DFT results

Formula & Symmetry & Case & Method & Remark & Formation energy of a close antisite pair [eV] \\
\hline
AlB2-type NbB2 & P6/mmm, No. 191 & boron–niobium anti-site defect pair, charge: 0 & r2SCAN & - & 8.97 \\
Ag1 Bi6 S9 & C2/m, No. 12 & silver–bismuth anti-site defect pair, charge: 0 & r²SCAN+rVV10 & - & 0.15 \\
ordered GeSe0.75S0.25 & P-1, No. 2 & sulfur–selenium anti-site defect pair, charge: 0 & r²SCAN+rVV10 & - & -0.01 \\
B6 Ba2 Ca1 O12 & R-3, No. 148 & barium–calcium anti-site defect pair, charge: 0 & r2SCAN & - & 1.48 \\
Sc7 Te1 & Cmcm, No. 63 & scandium–tellurium anti-site defect pair, charge: 0 & r2SCAN & - & 1.55 \\
Au3 Ba1 In3 & Pmmn, No. 59 & gold–indium anti-site defect pair, charge: 0 & r2SCAN & - & 0.56 \\
Mg2 Ni9 Y1 & R-3m, No. 166 & magnesium–yttrium anti-site defect pair, charge: 0 & r2SCAN & - & 0.79 \\
orthorhombic GdTiO3 & - & gadolinium–titanium anti-site defect pair, charge: 0 & r²SCAN+U & - & 2.60 \\
Pd2ZrIn & Fm-3m & In and Pd on each other's sites, charge: 0 & r2SCAN & - & 1.59 \\
U3Ir3Sb4 & I-43d & Sb and U on each other's sites, charge: 0 & r2SCAN & Another defect let the crystal relax to a form that is 4 meV per atom lower, so the crystal may be unstable, though in a metal so small a gain may come from the sampling of k-points & 1.93 \\
strontium hexaaluminate (SrAl12O19) & - & aluminum–strontium anti-site defect pair, charge: 0 & r2SCAN & ends as another defect, in which an exchanged atom lies far from the site that it was given & 6.65 \\
Mn3 O8 P2 & P21/c, No. 14 & oxygen–phosphorus anti-site defect pair, charge: 0 & r²SCAN+U & ends as another defect, in which an exchanged atom lies far from the site that it was given & 12.24 \\
La2 Rh3 Ru1 Si4 & P-4m2, No. 115 & rhodium–ruthenium anti-site defect pair, charge: 0 & r2SCAN & - & -0.18 \\
Ba1 O18 V13 & P1, No. 1 & barium–vanadium anti-site defect pair, charge: 0 & r²SCAN+U & ends as another defect, in which an exchanged atom lies far from the site that it was given & 7.13 \\
Cu6 La4 Mn1 S10 & P-1, No. 2 & copper–manganese anti-site defect pair, charge: 0 & r2SCAN & ends as another defect, in which an exchanged atom lies far from the site that it was given & 0.57 \\
chalcopyrite BeSiAs2 & - & beryllium–silicon anti-site defect pair, charge: 0 & r2SCAN & - & 0.99 \\
Co6GaAl5 & Cmmm & Al and Ga on each other's sites, charge: 0 & r2SCAN & - & -0.01 \\
Cr1 O6 Sc1 Sr3 & R-3c, No. 167 & chromium–scandium anti-site defect pair, charge: 0 & r²SCAN+U & - & 1.51 \\
perovskite SrIrO3 & - & iridium–strontium anti-site defect pair, charge: 0 & r2SCAN & - & 3.48 \\
Ir3 Sn7 & Im-3m, No. 229 & iridium–tin anti-site defect pair, charge: 0 & r2SCAN & - & 3.64 \\
low cordierite Mg2Al4Si5O18 & - & aluminum–silicon anti-site defect pair, charge: 0 & r2SCAN & - & 0.79 \\
diopside (CaMgSi2O6) & - & calcium–magnesium anti-site defect pair, charge: 0 & r2SCAN & - & 1.51 \\
Be1 Hg1 Te2 & I-42d, No. 122 & beryllium–mercury anti-site defect pair, charge: 0 & r²SCAN+rVV10 & - & 0.52 \\
Al1 Y1 Zn1 & P63/mmc, No. 194 & aluminum–zinc anti-site defect pair, charge: 0 & r2SCAN & - & 0.02 \\